PBEsol run on PtAuAg2 intermetallic (space group C2/m), (010) surface plane, 8.5 Å thick (remark: doubtful) finished: average DOS within approximately ±0.2 eV of the Fermi level = 0.412 states/eV per atom